ordered Mg$_{0.5}$Hg$_{0.5}$O (C2/c) was studied in r2SCAN, where its mercury 5d occupation number per atom equals 9.6, its normalized first moment of the occupied Hg 5d projected density of states about the VBM equals -6.35 eV, its oxygen 2p occupation number per atom equals 5.3 and its normalized first moment of the occupied O 2p projected density of states about the VBM equals -1.85 eV.

Within r2SCAN, Pd$_6$Pt$_3$Ga (P2$_1$/m) is found to have a gallium 4p occupation number per atom of 2.0 and a barycentre of the filled part of the Ga 4p band referenced to the Fermi energy of -4.06 eV.

Na2NiFeF7 (Imma) was studied in r2SCAN+U, where its nickel 3d occupation number per atom equals 8.1, its normalized first moment of the occupied Ni 3d projected density of states about the VBM equals -1.75 eV, its iron 3d occupation number per atom equals 5.5, its normalized first moment of the occupied Fe 3d projected density of states about the VBM equals -6.20 eV, its fluorine 2p occupation number per atom equals 5.7 and its normalized first moment of the occupied F 2p projected density of states about the VBM equals -3.39 eV.

Within r2SCAN, La$_5$Ge$_2$As (I4/mcm) is found to have a lanthanum 5d occupation number per atom of 2.2, a barycentre of the filled part of the La 5d band referenced to the Fermi energy of -1.67 eV, a lanthanum 4f occupation number per atom of 0.1, a barycentre of the filled part of the La 4f band referenced to the Fermi energy of -1.39 eV, a germanium 4s occupation number per atom of 1.3 and a barycentre of the filled part of the Ge 4s band referenced to the Fermi energy of -8.05 eV.

Sr$_3$Si$_5$ (P$\bar{6}$2m) was studied in r2SCAN, where its silicon 3p occupation number per atom equals 3.3 and its barycentre of the filled part of the Si 3p band referenced to the Fermi energy equals -3.01 eV.

Cu$_8$Fe$_2$O$_5$(PO$_4$)$_4$ (C2/m) was studied in r2SCAN+U, where its copper 3d occupation number per atom equals 9.2, its normalized first moment of the occupied Cu 3d projected density of states about the VBM equals -3.58 eV, its iron 3d occupation number per atom equals 5.6, its normalized first moment of the occupied Fe 3d projected density of states about the VBM equals -6.66 eV, its phosphorus 3p occupation number per atom equals 1.0 and its normalized first moment of the occupied P 3p projected density of states about the VBM equals -6.25 eV.

Tl$_3$SnV$_2$F$_9$ (P$\bar{3}$m1) was studied in r2SCAN+U, where its thallium 6s occupation number per atom equals 1.9, its normalized first moment of the occupied Tl 6s projected density of states about the VBM equals -5.46 eV, its thallium 6p occupation number per atom equals 0.5, its normalized first moment of the occupied Tl 6p projected density of states about the VBM equals -6.20 eV, its tin 5s occupation number per atom equals 1.8 and its normalized first moment of the occupied Sn 5s projected density of states about the VBM equals -5.19 eV.

C30H28B2N2O4 (P-1) was studied in r2SCAN+rVV10, where its carbon 2p occupation number per atom equals 2.8, its normalized first moment of the occupied C 2p projected density of states about the VBM equals -4.75 eV, its hydrogen 1s occupation number per atom equals 0.7, its normalized first moment of the occupied H 1s projected density of states about the VBM equals -5.69 eV, its boron 2p occupation number per atom equals 1.4 and its normalized first moment of the occupied B 2p projected density of states about the VBM equals -5.53 eV.

Within r2SCAN, Ca$_3$Pd$_2$Au$_7$ (R$\bar{3}$m) is found to have a palladium 4d occupation number per atom of 9.6, a barycentre of the filled part of the Pd 4d band referenced to the Fermi energy of -2.33 eV, a gold 5d occupation number per atom of 9.7 and a barycentre of the filled part of the Au 5d band referenced to the Fermi energy of -4.84 eV.

Ba6Zn2Ga (Immm) was studied in r2SCAN, where its gallium 4p occupation number per atom equals 3.3 and its barycentre of the filled part of the Ga 4p band referenced to the Fermi energy equals -0.77 eV.

Ca$_3$Y$_3$MgTe$_8$ (R$\bar{3}$m) was studied in r2SCAN+rVV10, where its yttrium 4d occupation number per atom equals 2.0, its tellurium 5s occupation number per atom equals 1.8, its barycentre of the filled part of the Te 5s band referenced to the Fermi energy equals -11.95 eV, its tellurium 5p occupation number per atom equals 5.0 and its barycentre of the filled part of the Te 5p band referenced to the Fermi energy equals -3.56 eV.

MnIr5Al6 (Cmmm) was studied in r2SCAN, where its manganese 3d occupation number per atom equals 6.1, its barycentre of the filled part of the Mn 3d band referenced to the Fermi energy equals -1.79 eV, its iridium 5d occupation number per atom equals 8.2, its barycentre of the filled part of the Ir 5d band referenced to the Fermi energy equals -3.86 eV, its aluminum 3p occupation number per atom equals 2.2 and its barycentre of the filled part of the Al 3p band referenced to the Fermi energy equals -5.16 eV.

Within r2SCAN, ZrTaMnFe (F$\bar{4}$3m) is found to have a zirconium 4d occupation number per atom of 3.2, a barycentre of the filled part of the Zr 4d band referenced to the Fermi energy of -2.57 eV, a tantalum 5d occupation number per atom of 4.0, a barycentre of the filled part of the Ta 5d band referenced to the Fermi energy of -2.51 eV, a manganese 3d occupation number per atom of 6.0 and a barycentre of the filled part of the Mn 3d band referenced to the Fermi energy of -1.57 eV.

NaEuVO$_4$ (Cmcm) was studied in r2SCAN, where its oxygen 2p occupation number per atom equals 4.8 and its barycentre of the filled part of the O 2p band referenced to the Fermi energy equals -5.41 eV.

C11H14Cl3NO3 (P21) was studied in r2SCAN+rVV10, where its carbon 2p occupation number per atom equals 2.7, its normalized first moment of the occupied C 2p projected density of states about the VBM equals -4.23 eV, its hydrogen 1s occupation number per atom equals 0.6, its normalized first moment of the occupied H 1s projected density of states about the VBM equals -5.12 eV, its oxygen 2p occupation number per atom equals 4.7 and its normalized first moment of the occupied O 2p projected density of states about the VBM equals -2.84 eV.

ordered SrMg$_{0.5}$Zn$_{0.5}$Cu (Ibam) was studied in r2SCAN, where its copper 3d occupation number per atom equals 9.9, its barycentre of the filled part of the Cu 3d band referenced to the Fermi energy equals -2.96 eV, its zinc 3d occupation number per atom equals 10 and its barycentre of the filled part of the Zn 3d band referenced to the Fermi energy equals -7.33 eV.

Within r2SCAN, La$_3$GdZr$_4$O$_{14}$ (R$\bar{3}$m) is found to have a lanthanum 5d occupation number per atom of 1.1, a normalized first moment of the occupied La 5d projected density of states about the VBM of -2.36 eV, a lanthanum 4f occupation number per atom of 0.2, a normalized first moment of the occupied La 4f projected density of states about the VBM of -1.30 eV, a gadolinium 5d occupation number per atom of 1.1 and a normalized first moment of the occupied Gd 5d projected density of states about the VBM of -2.30 eV.

Within r2SCAN, V2Pd5Au (Pbam) is found to have a vanadium 3d occupation number per atom of 3.7, a barycentre of the filled part of the V 3d band referenced to the Fermi energy of -1.89 eV, a palladium 4d occupation number per atom of 9.3, a barycentre of the filled part of the Pd 4d band referenced to the Fermi energy of -3.14 eV, a gold 5d occupation number per atom of 9.6 and a barycentre of the filled part of the Au 5d band referenced to the Fermi energy of -4.95 eV.

In$_2$S$_3$ (Cm) was studied in r2SCAN+rVV10, where its indium 5s occupation number per atom equals 0.9, its normalized first moment of the occupied In 5s projected density of states about the VBM equals -5.73 eV, its indium 5p occupation number per atom equals 1.5, its sulfur 3p occupation number per atom equals 4.6 and its normalized first moment of the occupied S 3p projected density of states about the VBM equals -2.10 eV.

Within r2SCAN+rVV10, Cs$_2$HgSb$_4$S$_8$ (P$\bar{1}$) is found to have a cesium 5p occupation number per atom of 6.0, a normalized first moment of the occupied Cs 5p projected density of states about the VBM of -7.66 eV, a mercury 5d occupation number per atom of 9.9, a normalized first moment of the occupied Hg 5d projected density of states about the VBM of -6.18 eV, an antimony 5s occupation number per atom of 1.8 and a normalized first moment of the occupied Sb 5s projected density of states about the VBM of -8.25 eV.

Within r2SCAN, Rh2InSn2 (Pmmn) is found to have a tin 5s occupation number per atom of 1.3, a barycentre of the filled part of the Sn 5s band referenced to the Fermi energy of -7.95 eV, a tin 5p occupation number per atom of 2.5 and a barycentre of the filled part of the Sn 5p band referenced to the Fermi energy of -3.82 eV.

Ga2 Hf1 Mg1 Rh2 (No. 164) was studied in r2SCAN, where its gallium 4p occupation number per atom equals 2.5 and its barycentre of the filled part of the Ga 4p band referenced to the Fermi energy equals -3.25 eV.

MgMn$_4$Pd$_{15}$ (P4/mmm) was studied in r2SCAN, where its manganese 3d occupation number per atom equals 5.4, its barycentre of the filled part of the Mn 3d band referenced to the Fermi energy equals -2.95 eV, its palladium 4d occupation number per atom equals 9.4 and its barycentre of the filled part of the Pd 4d band referenced to the Fermi energy equals -2.66 eV.

Within r2SCAN, Zr$_4$SnSbN$_2$ (P$\bar{6}$m2) is found to have an antimony 5s occupation number per atom of 1.5, a barycentre of the filled part of the Sb 5s band referenced to the Fermi energy of -10.08 eV, an antimony 5p occupation number per atom of 3.5, a barycentre of the filled part of the Sb 5p band referenced to the Fermi energy of -3.49 eV, a nitrogen 2p occupation number per atom of 4.0 and a barycentre of the filled part of the N 2p band referenced to the Fermi energy of -5.37 eV.